Simulation summary

C2TaZr2 (space group C2/c) | r2SCAN | phonon cut-off frequency ν_max: 655 cm^-1 | centroid of the phonon DOS: 335 cm^-1 | equivalent Debye temperature for the first phonon frequency moment: 643 K | largest phonon DOS gap: 239 cm^-1 | ZPE: 62.3 meV atom⁻¹ | heat capacity per unit mass at constant volume and 298 K: 0.252 J/(g K)
Ba2Cu2IrO6 (space group R-3m) | r2SCAN (remark: has imaginary modes; may be too low, without LO-TO splitting) | phonon cut-off frequency ν_max: 686 cm^-1